Within hybrid DFT (HSE06), rhombohedral YNi2Ge (space group R-3m) is found to have a formation enthalpy of -0.63 eV atom⁻¹.
Within DFT-PBEsol, monoclinic BaHfAs2O8 (space group C2/m) is found to have a Hill-averaged shear modulus GH of 32.18 GPa, a polycrystalline Young's modulus (Hill) of 79.80 GPa, a Hill-averaged Poisson ratio of 0.240, an isotropic aggregate VP of 4.252 km s⁻¹ and a speed of sound (shear waves, polycrystal) of 2.487 km s⁻¹.
Within hybrid DFT (HSE06), cubic CsRbS (space group F-43m) is found to have a CBM effective mass of 0.35 m_e.
orthorhombic RuPtO4 (space group Cmmm) was studied in SevenNet-0 (machine-learned potential), where its formation enthalpy equals -0.77 eV atom⁻¹.
Within r2SCAN+D3(BJ), trigonal calcium chloride (space group P-3m1) is found to have a minimum optical phonon frequency ω_min at the Γ point (imaginary modes negative) of 168.5 cm^-1, a mean κ_lat (T = 300 K) of 4.789 W/m·K, an in-plane (⊥ c) lattice thermal conductivity at room temperature of 6.575 W/m·K and a mean κ_lat of the monoisotopic crystal at room temperature of 4.868 W/m·K. In the lab, CaCl2 (Pnnm) shows a thermal conductivity of 0.04 W/(cm K).
stannite-type Cu2CdGeTe4 was studied in DFT (LDA), where its mean atomic volume equals 27.8 Å³ per atom.
monoclinic Pt6CdAg3 (space group Pm) ((010)-plane biaxial strain: +1.5%) was studied in DFT (r2SCAN) (remark: doubtful), where its elastic strain energy equals 7.178 meV/atom.
monoclinic BiTeSe (space group C2/m) was studied in DFT-PBEsol, where its Hill-averaged shear modulus GH equals 11.36 GPa, its polycrystalline Young's modulus (Hill) equals 30.46 GPa, its Hill-averaged Poisson ratio equals 0.341, its isotropic aggregate VP equals 2.465 km s⁻¹, its speed of sound (shear waves, polycrystal) equals 1.212 km s⁻¹ and its Debye temperature ΘD from the average sound velocity equals 130.8 K.
Within DFT-PBEsol, rhombohedral CdBe3Te4 (space group R3m) is found to have a mean atomic volume of 24.8 Å³ per atom.
Cd5Se3Te2 (space group Imm2) (-1.6% biaxial strain in the (010) plane) was studied in DFT-PBEsol, where its mean atomic volume equals 29.9 Å³ per atom.
Within evGW@r2SCAN, hexagonal ordered Ca2NCl0.5I0.5 (space group P-6m2) ([11-20] axis strained by -3%, remaining dimensions unchanged) is found to have a calculated VBM–CBM gap of 4.17 eV.
Within HISS, orthorhombic ScPtNiZn (space group F222) is found to have a density of states N(E) averaged over approximately EF ± 0.4 eV of 0.287 states/eV per atom.
orthorhombic Ag4Al3 (space group Immm) ((001)-plane biaxial strain: -1%) was studied in DFT (r2SCAN) (remark: without LO-TO splitting), where its top zone-centre optical mode equals 286 cm^-1.
monoclinic K2Li2ThO4 (space group C2/m) ((001)-plane biaxial strain: -0.75%) was studied in DFT-PBEsol, where its first-shell Li bond distance (max.) equals 2.095 Å and its lattice strain Δd/d0 of the (001) planes equals 0.377 %.
Within hybrid DFT (HSE06), orthorhombic Na5H4Cl (space group Immm) is found to have a calculated VBM–CBM gap of 4.93 eV.
Within HISS, tetragonal BaMg3La2 (space group P4/mmm) (uniaxial strain ∥ [110]: -4.5%) is found to have a density of states N(E) averaged over approximately EF ± 0.2 eV of 0.811 states/eV per atom, an elastic strain energy of 10.36 meV/atom and an applied uniaxial stress (σ > 0 for tension) of -1.909 GPa.
Within hybrid DFT (HSE06), hexagonal AuRhO2 (space group P6_3/mmc) (remark: without LO-TO splitting) is found to have a top zone-centre optical mode of 684 cm^-1.
Within DFT-PBEsol, monoclinic ordered In0.75Al0.25Sb0.75As0.25 (space group Cm) (uniaxial strain ∥ [100]: -1.5%) is found to have a mean atomic volume of 31.2 Å³ per atom.
hexagonal WNi2Al (space group P6_3/mmc) was studied in DFT-PBEsol, where its minimum optical phonon frequency ω_min at the Γ point (imaginary modes negative) equals 120.3 cm^-1, its phonon-induced electrical resistivity parallel to the basal plane at room temperature equals 100.5 micro-ohm cm, its ρph(300 K) along c equals 62.52 micro-ohm cm, its electron-phonon coupling parameter equals 0.410 and its conduction-electron mean free path at room temperature equals 2.167 nm.
ZnHfN2 (space group I-42d) (+2.4% biaxial strain in the (001) plane) was studied in r2SCAN+D3(BJ), where its mean atomic volume equals 13.5 Å³ per atom.
tetragonal Sr2ZnSe2F2 (space group P-4m2) was studied in WC, where its formation enthalpy equals -2.45 eV atom⁻¹.
tetragonal LaYSbC2 (space group I4mm) (keeping the LaYSbO2 lattice) was studied in DFT-PBEsol, where its calculated VBM–CBM gap equals 0.00 eV.
tetragonal Ba2MgS2Br2 (space group I4/mmm) ((100)-plane biaxial strain: -1%) was studied in DFT-PBEsol, where its minimum optical phonon frequency ω_min at the Γ point (imaginary modes negative) equals 48.35 cm^-1, its orientationally averaged electronic relative permittivity εr,∞ equals 4.493 and its static refractive index n(0) averaged over directions equals 2.120.
Within DD-PBE0, orthorhombic ordered Mg0.25Zn0.75Se (space group Pmm2) is found to have a calculated lowest direct bandgap of 2.743 eV.